First-principles data

When Cd2SSe in P4/mmm is calculated with rev-vdW-DF2, the V/N is 21.8 A^3/atom.